Computed values

r²SCAN+rVV10 gives interstitial As in h-BN (P63/mmc) a distance between As and its nearest neighbor N in the +3 charge state of 1.99 Å, a distance between As and its nearest neighbor N in the +2 charge state of 2.07 Å, a distance between As and its nearest neighbor N in the +1 charge state of 2.26 Å, a distance between As and its nearest neighbor N in the 0 charge state of 2.05 Å, a distance between As and its nearest neighbor N in the -1 charge state of 2.02 Å and a distance between As and its nearest neighbor B in the -2 charge state of 2.08 Å.